Simulation summary

4H-SiC, (B_Si + Cl_C) complex, 4H polytype, charge 0, on the C site with 4 Si at 1.88 to 1.90 Å and the Si site with 4 C at 1.88 to 1.89 Å, atom: Si with 3 C at 1.85 Å and 3 Si at 2.48 to 2.49 Å, 2.6 Å from the defect / HSE06 ΔSCF on r2SCAN geometries (remark: such values missed their lab check; the frozen core may make Si's shifts 10 to 20% too large) / core-level Si 2p binding-energy shift (relative to the same site in the perfect crystal): -1.27 eV / core-level Si 2p binding-energy shift (relative to the mean over Si's sites in the perfect crystal): -1.29 eV
h-BN, (Si_B + V_B) complex, at the measured lattice, charge 0, atom: Si with 3 N at 1.78 to 1.85 Å and 1 B at 2.00 Å, part of the defect / PBEsol ΔSCF on r2SCAN geometries (remark: such values missed their lab check; the frozen core may make Si's shifts 10 to 20% too large) / core-level Si 2p binding-energy shift (relative to Si on B's site at charge +1): -1.93 eV